r2SCAN meta-GGA predicts that the (010) surface of Ba8In8O19 (Cm, monoclinic) (Ba termination above In2O4, from the bulk band edges) has an ionization energy of 3.5 eV.
r2SCAN meta-GGA gives the (011) surface of CuRhSnS4 (Imma, orthorhombic) (Sn termination above Cu, from the bulk band edges) an electron affinity of 3.6 eV.
r2SCAN on a learned potential's paths predicts that O migration by the vacancy mechanism in SrRuO3 (Pnma) (path: the easiest) has a migration barrier of 1.73 eV.
r2SCAN with HSE06 band edges gives Ti_Bi in sillenite-type Bi12TiO20 (remark: further charges may be stable) an emission width at 300 K (hole capture at charge 0) of 0.65 eV.
r2SCAN with HSE06 band edges gives Al_Mg in majindeite (Mg2Mo3O8) (Wyckoff position 2b at (1/3, 2/3, 0), growth conditions that minimize the defect formation energy) (remark: further charges may be stable) a formation energy with Fermi level in mid gap of -0.13 eV.
HSE06 hybrid DFT predicts that Te vacancy in Hg3BeTe4 (I-42m) has a transition level above valence band (+2/0) of 0.47 eV and a transition level below conduction band (+2/0) of 0.40 eV.
r2SCAN+rVV10 with HSE06 band edges predicts that C on Bi's site in Al2BiSb (I-42d) (in the growth that favours it most) has a formation energy with Fermi level at valence band top (charge 0) of 2.25 eV and a formation energy with Fermi level at valence band top (charge -1) of 2.28 eV.
r2SCAN+rVV10 with HSE06 band edges predicts that Sb_i in chalcopyrite ZnSiSb2 has a unpaired electrons (charge +1) of 0.00, a unpaired electrons (charge 0) of 1 and a unpaired electrons (charge -1) of 0.00.
r2SCAN meta-GGA predicts that the (100) surface of MgSc2O4 (Fd-3m, cubic) (a half layer of Mg termination above Sc2O4) has a filled surface states above valence top of 0.50 eV and a tensile surface stress averaged over directions of 0.3 N/m.
HSE06 hybrid DFT predicts that the (111) surface of rock-salt CrN (Fm-3m) (ending in half a plane of N over Cr, from the bulk band edges) has an electron affinity of 5.3 eV.
HSE06 hybrid DFT predicts that Mg_Ga in Y3Ga5O12 (Ia-3d, cubic) (crystallographic site 16a located at 0, 0, 0) (remark: further charges may be stable) has a transition level above valence band (0/-1) of 0.70 eV and a transition level below conduction band (0/-1) of 4.65 eV.
r2SCAN with HSE06 band edges gives Se_S in Ag2Ga2Se3S (C2, monoclinic) (defect formation energy minimized over growth conditions) a formation energy with Fermi level at valence band top (charge 0) of -0.03 eV.
r2SCAN with HSE06 band edges predicts that V_Nb in CaNb2O4 (Pbcm, orthorhombic) (Wyckoff position 4d (0.16, 0.75, 0.25), growth conditions most favorable for the defect) has a formation energy with Fermi level at valence band top (charge -3) of 5.79 eV.
HSE06 hybrid DFT gives the (021) surface of orthorhombic HgO (O termination above 2 Hg, from the bulk band edges) an electron affinity of 4.4 eV.
r2SCAN meta-GGA gives the (010) surface of Y2MgHfO6 (P2_1/c, monoclinic) (a half layer of O termination above a half layer of O and YO, from the bulk band edges) an electron affinity of 2.0 eV.
r2SCAN with HSE06 band edges predicts that S_i in Mg3SeS2 (Immm, orthorhombic) has a zero phonon line (electron capture at charge +1) of 2.60 eV, a relaxation energy (electron capture at charge +1) of 0.61 eV, an emission peak if radiative (electron capture at charge +1) of 1.98 eV and an emission width at 300 K (electron capture at charge +1) of 0.45 eV.
r2SCAN meta-GGA gives Rh and Tm on each other's sites in TmRh3C (Pm-3m, cubic) (charge: 0) (remark: ends as another defect, in which an exchanged atom lies far from the site that it was given) an energy to exchange two nearby atoms of 4.88 eV.
r2SCAN+U predicts that the (10-10) surface of Cu2GaCrO4 (P-3m1, trigonal) (CuO2 termination above GaCr, from the bulk band edges) has an ionization energy of 5.2 eV.
HSE06 hybrid DFT predicts that the (111) surface of Rb2SnCl6 (Fm-3m) (ending in RbCl3 over Sn, from the bulk band edges) has an electron affinity of 4.0 eV.
r2SCAN+rVV10 with HSE06 band edges predicts that Si_i in SiSe2 (P2_1/c, monoclinic) has a transition level above valence band (+2/+1) of 0.77 eV, a transition level below conduction band (+2/+1) of 2.32 eV, a transition level above valence band (+1/0) of 0.92 eV, a transition level below conduction band (+1/0) of 2.16 eV, a transition level above valence band (0/-1) of 2.27 eV and a transition level below conduction band (0/-1) of 0.82 eV.
r2SCAN+rVV10 with HSE06 band edges gives Li_i in CdI2-type HfS2 (defect formation energy minimized over growth conditions) a formation energy with Fermi level in mid gap of -0.83 eV.
r2SCAN with HSE06 band edges gives V_Au in Ag3AuSeS (I2_13, cubic) (defect formation energy minimized over growth conditions) a formation energy with Fermi level at valence band top (charge +1) of 0.56 eV and a formation energy with Fermi level at valence band top (charge -1) of 1.18 eV.
r2SCAN+rVV10 predicts that the (110) surface of C20H32CdN4O6S2 (P-1) (ending in OH2 over OH2 and CH, from the bulk band edges) has an ionization energy of 6.0 eV.
DD-RSH-CAM gives V_Ca in Ca2HfZrO6 (P2_1/c, monoclinic) (remark: further charges may be stable) a transition level above valence band (+4/+3) of 1.16 eV, a transition level below conduction band (+4/+3) of 6.09 eV, a transition level above valence band (+3/+2) of 1.28 eV, a transition level below conduction band (+3/+2) of 5.97 eV, a transition level above valence band (+2/-1) of 2.12 eV and a transition level below conduction band (+2/-1) of 5.14 eV.
r2SCAN+rVV10 with HSE06 band edges gives Te on I's site in rhombohedral BiI3 (R-3) a transition level above valence band (+3/+1) of 0.61 eV, a transition level below conduction band (+3/+1) of 2.47 eV, a transition level above valence band (+1/0) of 0.74 eV, a transition level below conduction band (+1/0) of 2.34 eV, a transition level above valence band (0/-1) of 1.10 eV and a transition level below conduction band (0/-1) of 1.99 eV.
r2SCAN meta-GGA predicts that neutral V_O in GSO (Gd2SiO5) (4e site (0.4, 0.73, 0.55), under O-rich conditions) has a unrelaxed formation energy of 6.11 eV and a change of net moment of 0.0 μB.
HSE06 hybrid DFT gives the (110) surface of CdZn3S4 (P-43m, cubic) (CdZnS2 termination above S, from the bulk band edges) an ionization energy of 6.6 eV.
r2SCAN meta-GGA predicts that the (V_Zn–F_O) defect complex in ZnO has a binding energy (positive if they attract) (F_O(+1) + v_Zn(0) → F_O–v_Zn(+1)) of 0.95 eV, a binding energy (positive if they attract) (F_O(+1) + v_Zn(-1) → F_O–v_Zn(0)) of 1.28 eV and a binding energy (positive if they attract) (F_O(+1) + v_Zn(-2) → F_O–v_Zn(-1)) of 1.59 eV.
HSE06 hybrid DFT gives the (100) surface of MgZn3F8 (Cm) (ending in F over Zn and F, from the bulk band edges) an electron affinity of 3.1 eV.
r2SCAN with HSE06 band edges predicts that V_Cl in heidornite (Na2Ca3B5O8(SO4)2(OH)2Cl) (defect formation energy minimized over growth conditions) has a formation energy with Fermi level in mid gap of 1.17 eV.
HSE06 hybrid DFT predicts that the (110) surface of C6H8CdN10O4 (C2/c, monoclinic) (H termination above N, from the bulk band edges) has an ionization energy of 7.7 eV.
RPA+ on HSE06's orbitals predicts that migration of the Sb interstitial in GaP (q = -1) has a migration barrier (in all three dimensions) of 1.72 eV.